Simulation summary

r2SCAN+SOC predicts that the (10-10) hexagonal Hf6AlAs2 surface in P-62m (thickness t = 6.3 Å) has a workfunction of 3.83 eV.
HSE06 hybrid DFT predicts that a Sb-on-Cu substitution (Sb(Cu)) in 3R-YCuO2 (on 1 of 7 sublattice sites) has a cell length a of 3.511 Å, a unit-cell edge length c of 17.48 Å, a ⟨d⟩ from the doped site to its 2 NNs of 2.169 Å and a volume change per atom of 1.420 %.